{"compound": "V solute at the Σ9(114)[1-10] STGB in bcc Mo", "system": "one solute atom per 0.84 nm²", "method": "r²SCAN", "remark": "this method missed its lab check", "segregation energy at the preferred site with respect to the substitutional position in bulk Mo (negative = exothermic) [eV]": -0.12}